Calculated properties

Sr3AgIn, (001)-oriented slab, about 11 Å thick ({110} on the underlying tetragonal axes), with Sn for the outermost In / HISS / work function φ 3.04 eV